Computed values

MgZnGe2As4 (I-4)
functional: PBEsol+D3(BJ)
harmonic average of the effective mass of holes over crystal directions: 0.084 m0
isotropic shear modulus μ (Hill approximation): 30.49 GPa
modulus of elasticity (Hill average): 79.76 GPa
max. Γ phonon freq. (computed cell): 326.9 1/cm
alloy formation enthalpy from the I-42d parent compounds MgGeAs2 and ZnGeAs2: 10.13 meV/atom
VRH Poisson's ratio: 0.308

MgPb2S3 (Immm)
functional: AM05
remark: doubtful
harmonic average of the effective mass of holes over crystal directions: 0.268 m0

In2Se2BrI (#8)
functional: r2SCAN+D3(BJ)
remark: doubtful
harmonic average of the effective mass of holes over crystal directions: 0.604 m0

CaTlInBr3Cl (#8)
functional: LDA
remark: doubtful: it relaxed to a cell whose proportions differ from the given one's by over 8%
harmonic average of the effective mass of holes over crystal directions: 1.383 m0